DFT results

An O atom (bonded to 2 In, 1 Ga and 1 Zn at 1.89 to 2.26 Å) in InGaZnO₄ (amorphous, low density, 5.53 g/cm³) (defect-free, quenched sample 8) was studied in DFT (r2SCAN) (remark: such values missed their lab check; a learned potential made the glass; the sign means little, as η is near 1), where its C_Q(¹⁷O) equals 2.80 MHz and its asymmetry parameter of the nuclear quadrupole interaction equals 0.91.